Formula, System, Theory, Remark, Result
a-InGaO (In:Ga = 1:5), "O atom (bonded to 1 In and 2 Ga; 3.47 Å from the defect) at interstitial H (charge -1; as H on metal; nearest metals Ga at 1.7 Å, Ga at 1.8 Å, Ga at 2.3 Å, Ga at 2.8 Å and In at 3.3 Å)", HSE06 on r2SCAN geometries, "such values missed their lab check; a learned potential made the glass; usually not the lowest form at this charge; the sign means little, as η is near 1", nuclear quadrupole coupling constant C_Q of ¹⁷O 4.68 MHz
amorphous In-Ga-Zn oxide (In:Ga:Zn = 3:1:2), "O atom (bonded to 1 In, 1 Ga and 2 Zn; 3.12 Å from the defect) at an O vacancy holding one H (charge +1; as H on metal; the missing O was bonded to 2 In, 1 Ga and 1 Zn; nearest metals Zn at 1.8 Å, In at 2.0 Å, In at 2.1 Å, Ga at 2.8 Å and Ga at 3.5 Å)", LAK on r2SCAN geometries, "such values missed their lab check; a learned potential made the glass; the sign means little, as η is near 1", nuclear quadrupole coupling constant C_Q of ¹⁷O -2.83 MHz
amorphous In-Ga-Zn oxide (In:Ga:Zn = 2:2:1), "O atom (bonded to 2 In and 1 Ga; 2.68 Å from the defect) at interstitial H (charge -1; as H on metal; nearest metals Ga at 1.5 Å, Ga at 2.5 Å, In at 2.6 Å, In at 3.0 Å and In at 3.1 Å)", DFT (r2SCAN), such values missed their lab check; a learned potential made the glass; usually not the lowest form at this charge; includes a lasting rearrangement of the glass, nuclear quadrupole coupling constant C_Q of ¹⁷O 5.04 MHz; electric field gradient asymmetry parameter 0.46
"a-InGaZnO4 (low density, 5.24 g/cc)", "O atom (bonded to 1 In, 1 Ga and 1 Zn; 3.65 Å from the defect) at an O vacancy (charge 0; the missing O was bonded to 2 In and 2 Zn; nearest metals In at 2.1 Å, In at 2.1 Å, Zn at 2.5 Å, Zn at 2.6 Å and Ga at 3.7 Å)", HSE06 on r2SCAN geometries, such values missed their lab check; a learned potential made the glass; includes a lasting rearrangement of the glass, nuclear quadrupole coupling constant C_Q of ¹⁷O 5.16 MHz
amorphous oxide with a metal composition of In:Ga:Zn = 4:2:3, "O atom (bonded to 1 Ga and 2 Zn; 2.64 Å from the defect) at interstitial H (charge +1; as a hydroxyl; nearest metals Zn at 2.5 Å, Zn at 2.5 Å, In at 2.5 Å, Ga at 2.8 Å and Ga at 2.8 Å)", DFT (r2SCAN), such values missed their lab check; a learned potential made the glass, nuclear quadrupole coupling constant C_Q of ¹⁷O 4.06 MHz; electric field gradient asymmetry parameter 0.52
amorphous oxide with a metal composition of In:Ga:Zn = 2:3:1, "O atom (bonded to 2 Ga; to 2 Ga and 1 Zn without the defect; 2.51 Å from the defect) at an O vacancy holding two H (charge 0; as two H on metals; the missing O was bonded to 1 In and 2 Ga; nearest metals Ga at 1.8 Å, In at 2.1 Å, Ga at 2.5 Å, Zn at 3.3 Å and Ga at 3.4 Å)", DFT (r2SCAN), such values missed their lab check; a learned potential made the glass, nuclear quadrupole coupling constant C_Q of ¹⁷O 4.78 MHz; electric field gradient asymmetry parameter 0.75
amorphous In-Ga-Zn oxide (In:Ga:Zn = 1:3:2), "O atom (bonded to 1 In, 1 Ga and 1 Zn; to 1 In, 2 Ga and 1 Zn without the defect; 3.12 Å from the defect) at an O vacancy (charge 0; the missing O was bonded to 3 In and 1 Ga; nearest metals Ga at 1.7 Å, In at 2.2 Å, In at 2.5 Å, In at 2.6 Å and Zn at 3.1 Å)", LAK on r2SCAN geometries, such values missed their lab check; a learned potential made the glass, nuclear quadrupole coupling constant C_Q of ¹⁷O 5.36 MHz
amorphous oxide with a metal composition of In:Ga:Zn = 10:1:1, "O atom (bonded to 4 In at 2.05 to 2.41 Å), defect-free quenched configuration #2", HSE06 on r2SCAN geometries, such values missed their lab check; a learned potential made the glass, nuclear quadrupole coupling constant C_Q of ¹⁷O 2.19 MHz
amorphous oxide with a metal composition of In:Ga:Zn = 1:2:1, "O atom (bonded to 1 In and 2 Ga; 3.53 Å from the defect) at interstitial H (charge +1; as a hydroxyl; nearest metals Ga at 2.4 Å, Zn at 2.7 Å, In at 2.7 Å, Ga at 2.8 Å and In at 3.0 Å)", LAK on r2SCAN geometries, such values missed their lab check; a learned potential made the glass, nuclear quadrupole coupling constant C_Q of ¹⁷O 5.39 MHz
a-InGaO (In:Ga = 2:1), "O atom (of a hydroxyl; neighbours In at 2.08 Å (which has 4 O), In at 2.14 Å (6 O); H at 1.025 Å; 1.03 Å from the defect) at an O vacancy holding two H (charge +2; as one H on metal and a hydroxyl; the missing O was bonded to 3 In and 1 Ga; nearest metals In at 2.1 Å, Ga at 2.1 Å, In at 2.4 Å, In at 2.6 Å and In at 3.3 Å)", HSE06 on r2SCAN geometries, such values missed their lab check; a learned potential made the glass, nuclear quadrupole coupling constant C_Q of ¹⁷O 5.73 MHz; electric field gradient asymmetry parameter 0.20
amorphous In2O3 (a-In2O3), "O atom (bonded to 4 In at 2.08 to 2.39 Å), defect-free quenched configuration #4", r2SCAN with semicore states, such values missed their lab check; a learned potential made the glass, nuclear quadrupole coupling constant C_Q of ¹⁷O -0.86 MHz
amorphous oxide with a metal composition of In:Ga:Zn = 3:1:1, "O atom (bonded to 3 In and 1 Ga at 2.10 to 2.27 Å), defect-free quenched configuration #1", DFT (r2SCAN), such values missed their lab check; a learned potential made the glass, nuclear quadrupole coupling constant C_Q of ¹⁷O -1.09 MHz; electric field gradient asymmetry parameter 0.10
a-GaZnO (Ga:Zn = 1:5), "O atom (bonded to 1 Ga and 2 Zn; 3.84 Å from the defect) at interstitial H (charge -1; as a hydroxyl; nearest metals Zn at 2.5 Å, Zn at 2.5 Å, Zn at 2.6 Å, Zn at 2.6 Å and Zn at 3.1 Å)", DFT (r2SCAN), "such values missed their lab check; a learned potential made the glass; metals trap two of the electrons, and in HSE06 such forms are almost never as stable as charge +1; includes a lasting rearrangement of the glass", nuclear quadrupole coupling constant C_Q of ¹⁷O 5.90 MHz; electric field gradient asymmetry parameter 0.83
amorphous In-Ga oxide (In:Ga = 3:1), "O atom (bonded to 3 In and 1 Ga; 2.68 Å from the defect) at an O vacancy holding two H (charge +2; as one H on metal and a hydroxyl; the missing O was bonded to 2 In and 2 Ga; nearest metals Ga at 2.0 Å, In at 2.2 Å, Ga at 2.2 Å, In at 2.7 Å and Ga at 3.4 Å)", LAK on r2SCAN geometries, such values missed their lab check; a learned potential made the glass, nuclear quadrupole coupling constant C_Q of ¹⁷O 2.68 MHz
amorphous oxide with a metal composition of In:Ga:Zn = 2:1:2, "O atom (bonded to 2 In and 1 Zn; 2.91 Å from the defect) at interstitial H (charge -1; as H on metal; nearest metals Zn at 1.7 Å, Zn at 1.7 Å, In at 2.7 Å, In at 3.2 Å and Zn at 3.4 Å)", DFT (r2SCAN), such values missed their lab check; a learned potential made the glass; usually not the lowest form at this charge, nuclear quadrupole coupling constant C_Q of ¹⁷O -2.79 MHz; electric field gradient asymmetry parameter 0.70
a-InGaO (In:Ga = 1:1), "O atom (bonded to 2 In and 2 Ga at 1.86 to 2.31 Å), defect-free quenched configuration #2", DFT (r2SCAN), such values missed their lab check; a learned potential made the glass, nuclear quadrupole coupling constant C_Q of ¹⁷O 2.66 MHz; electric field gradient asymmetry parameter 0.62
amorphous In-Zn oxide (In:Zn = 1:3), "O atom (bonded to 3 Zn; 3.72 Å from the defect) at interstitial H (charge -1; as a hydroxyl; nearest metals Zn at 2.4 Å, Zn at 2.4 Å, In at 2.5 Å, In at 2.6 Å and Zn at 3.4 Å)", LAK on r2SCAN geometries, "such values missed their lab check; a learned potential made the glass; it may ionize in a larger cell; metals trap two of the electrons, and in HSE06 such forms are almost never as stable as charge +1; the sign means little, as η is near 1", nuclear quadrupole coupling constant C_Q of ¹⁷O -2.94 MHz
amorphous oxide with a metal composition of In:Ga:Zn = 1:1:4, "O atom (bonded to 1 In, 1 Ga and 2 Zn; 3.09 Å from the defect) at an O vacancy (charge 0; the missing O was bonded to 1 In and 3 Zn; nearest metals Zn at 1.5 Å, Zn at 1.7 Å, In at 1.9 Å, Zn at 2.5 Å and Zn at 3.6 Å)", LAK on r2SCAN geometries, such values missed their lab check; a learned potential made the glass, nuclear quadrupole coupling constant C_Q of ¹⁷O 2.50 MHz
amorphous oxide with a metal composition of In:Ga:Zn = 1:3:6, "O atom (bonded to 4 Zn; 2.71 Å from the defect) at an O vacancy holding one H (charge -1; as H on metal; the missing O was bonded to 2 Ga and 2 Zn; nearest metals Ga at 1.8 Å, Ga at 2.2 Å, Zn at 2.4 Å, Zn at 2.6 Å and Zn at 2.9 Å)", DFT (r2SCAN), "such values missed their lab check; a learned potential made the glass; metals trap two of the electrons, and in HSE06 such forms are almost never as stable as charge +1", nuclear quadrupole coupling constant C_Q of ¹⁷O -2.67 MHz; electric field gradient asymmetry parameter 0.66
amorphous oxide with a metal composition of In:Ga:Zn = 1:1:2, "O atom (bonded to 1 In, 1 Ga and 2 Zn; 3.00 Å from the defect) at an O vacancy (charge +2; the missing O was bonded to 1 In, 1 Ga and 2 Zn; nearest metals Zn at 2.4 Å, In at 2.5 Å, Zn at 2.7 Å, Zn at 2.9 Å and Ga at 3.0 Å)", HSE06 on r2SCAN geometries, such values missed their lab check; a learned potential made the glass; includes a lasting rearrangement of the glass, nuclear quadrupole coupling constant C_Q of ¹⁷O 2.91 MHz
a-GaZnO (Ga:Zn = 1:2), "O atom (bonded to 4 Zn; 3.28 Å from the defect) at an O vacancy (charge 0; the missing O was bonded to 4 Zn; nearest metals Zn at 1.5 Å, Zn at 1.5 Å, Zn at 1.8 Å, Ga at 2.9 Å and Zn at 3.0 Å)", HSE06 on r2SCAN geometries, such values missed their lab check; a learned potential made the glass, nuclear quadrupole coupling constant C_Q of ¹⁷O 1.65 MHz
amorphous In-Ga-Zn oxide (In:Ga:Zn = 2:1:1), "O atom (bonded to 3 In at 2.07 to 2.17 Å), defect-free, quenched sample 1", HSE06 on r2SCAN geometries, such values missed their lab check; a learned potential made the glass, nuclear quadrupole coupling constant C_Q of ¹⁷O 4.56 MHz
a-InZnO (In:Zn = 5:1), "O atom (bonded to 3 In and 1 Zn; 2.37 Å from the defect) at interstitial H (charge +1; as a hydroxyl; nearest metals In at 2.4 Å, In at 2.5 Å, In at 2.6 Å, In at 2.8 Å and In at 3.3 Å)", DFT (r2SCAN), such values missed their lab check; a learned potential made the glass, nuclear quadrupole coupling constant C_Q of ¹⁷O -2.80 MHz; electric field gradient asymmetry parameter 0.72
amorphous oxide with a metal composition of In:Ga:Zn = 3:2:1, "O atom (bonded to 2 In and 1 Ga; to 2 In, 1 Ga and 1 Zn without the defect; 2.47 Å from the defect) at an O vacancy holding one H (charge -1; as H on metal; the missing O was bonded to 3 In and 1 Ga; nearest metals Ga at 2.0 Å, In at 2.3 Å, In at 2.3 Å, In at 2.8 Å and Zn at 3.5 Å)", LAK on r2SCAN geometries, "such values missed their lab check; a learned potential made the glass; it may ionize in a larger cell; metals trap two of the electrons, and in HSE06 such forms are almost never as stable as charge +1; includes a lasting rearrangement of the glass", nuclear quadrupole coupling constant C_Q of ¹⁷O 4.69 MHz
amorphous Ga2O3 (a-Ga2O3), "O atom (bonded to 3 Ga at 1.82 to 1.97 Å), defect-free quenched configuration #3", HSE06 on r2SCAN geometries, such values missed their lab check; a learned potential made the glass, nuclear quadrupole coupling constant C_Q of ¹⁷O 5.44 MHz
amorphous oxide with a metal composition of In:Ga:Zn = 4:1:1, "O atom (bonded to 3 In and 1 Zn; 3.61 Å from the defect) at interstitial H (charge +1; as a hydroxyl; nearest metals Zn at 2.4 Å, In at 2.5 Å, In at 2.6 Å, In at 2.7 Å and In at 2.7 Å)", DFT (r2SCAN), such values missed their lab check; a learned potential made the glass, nuclear quadrupole coupling constant C_Q of ¹⁷O -2.93 MHz; electric field gradient asymmetry parameter 0.81
amorphous In-Zn oxide (In:Zn = 1:1), "O atom (bonded to 2 In and 1 Zn; 3.99 Å from the defect) at an O vacancy (charge +2; the missing O was bonded to 2 In and 1 Zn; nearest metals In at 2.0 Å, In at 2.1 Å, Zn at 2.8 Å, Zn at 3.3 Å and Zn at 3.5 Å)", LAK on r2SCAN geometries, such values missed their lab check; a learned potential made the glass, nuclear quadrupole coupling constant C_Q of ¹⁷O 4.76 MHz
amorphous oxide with a metal composition of In:Ga:Zn = 5:1:6, "O atom (bonded to 2 In and 2 Zn; 3.93 Å from the defect) at an O vacancy holding one H (charge +1; as H on metal; the missing O was bonded to 1 In and 3 Zn; nearest metals Zn at 1.8 Å, In at 2.1 Å, Zn at 2.4 Å, Zn at 2.4 Å and In at 3.6 Å)", DFT (r2SCAN), such values missed their lab check; a learned potential made the glass, nuclear quadrupole coupling constant C_Q of ¹⁷O -3.08 MHz; electric field gradient asymmetry parameter 0.15
amorphous oxide with a metal composition of In:Ga:Zn = 2:1:3, "O atom (bonded to 1 Ga and 3 Zn; to 2 Ga and 2 Zn without the defect; 2.61 Å from the defect) at an O vacancy (charge 0; the missing O was bonded to 1 In, 1 Ga and 2 Zn; nearest metals Ga at 1.7 Å, In at 1.9 Å, Zn at 2.0 Å, Zn at 2.6 Å and Ga at 2.8 Å)", LAK on r2SCAN geometries, such values missed their lab check; a learned potential made the glass; it may ionize in a larger cell, nuclear quadrupole coupling constant C_Q of ¹⁷O -1.63 MHz
amorphous In-Zn oxide (In:Zn = 2:1), "O atom (bonded to 2 In and 2 Zn; 3.42 Å from the defect) at an O vacancy (charge +2; the missing O was bonded to 1 In and 3 Zn; nearest metals Zn at 2.0 Å, Zn at 2.0 Å, Zn at 2.3 Å, In at 2.7 Å and In at 3.3 Å)", DFT (r2SCAN), "such values missed their lab check; a learned potential made the glass; the sign means little, as η is near 1", nuclear quadrupole coupling constant C_Q of ¹⁷O 1.63 MHz; electric field gradient asymmetry parameter 0.91